Ni5ZnP [P4/mmm] | HISS | average DOS within approximately ±0.4 eV of the Fermi level 0.451 states/eV per atom
Ti7As2S2 [Imm2], V_S⁰ center, 33 atoms/cell | DFT (LDA) | average DOS within approximately ±0.4 eV of the Fermi level 0.814 states/eV per atom
TiAl3, (111)-oriented film, ~11 Å thick, outermost Al replaced by Ir | hybrid DFT (HSE06) | average DOS within approximately ±0.2 eV of the Fermi level 0.484 states/eV per atom
ordered MoS1.5Te0.5 [Pmc21], freestanding sheet, layer number N = 1 | r2SCAN+rVV10 | cleavage energy E_cl 0.38 J/m²
CsBr3 [R-3m], Se substituting for Br (2-fold site), 1 in 24 | r2SCAN+rVV10 | calculated widest gap in the density of states around E_F 1.200 eV | calculated E_gap (HOMO-LUMO) 0.000 eV
ilmenite-type MgGeO3 (10-11), 16.4 Å thick film | DFT (r2SCAN) | γ_surf 1.82 J/m²
CaYCu2Ge2 (11-20) [P-3m1], 8.4 Å thick film | DFT (r2SCAN) | vacuum work function 3.93 eV
ScZr4N5 (110) [I4/m], 15.2 Å thick film | hybrid DFT (HSE06) | vacuum work function 2.10 eV